Calculated properties

[revPBE] rock-salt KI: lattice constant a = 7.393 Å [experiment: a = 7.07 Å (rock-salt, 298 K)]
[r2SCAN+D4] LiIn (space group Fd-3m): elastic constant C33 = 51.1 GPa, elastic constant C44 = 39.1 GPa, elastic constant C66 = 39.1 GPa [experiment: C44 = 26.66 GPa (single crystal, 293 K, ultrasonic)]